First-principles data

According to r2SCAN+rVV10, a surface Zn atom (bonded to 3 S, and to O of the adsorbate; 0.3 Å below the adsorbate-free surface's top heavy atom) beside intact adsorbed EtOH on bare zinc-blende ZnS(110) (at a coverage of 0.82/nm²) has a distance from Zn to its nearest bonded S neighbour of 2.29 Å, a longest Zn-S bond distance of 2.33 Å and a d(Zn–O_ads) of 2.08 Å.